formula & functional & remark & E$_{APB}$ with the Al chemical potential fixed at its elemental value [J/m²] \\
\hline
a fault with a vector of about [0.45 -0.41 0.5], which began as the Al-rich antiphase boundary on (2 1 0) with displacement vector 1/2[1 -1 1] in CsCl-type RuAl & PBEsol & not checked against measurements; it slid to another displacement vector as it relaxed & -0.199 \\